Q: What does HSE06+BSE give for InTlNa2Br4 (P2/m, No. 10)?
A: The n(589 nm) with excitonic effects is 2.308.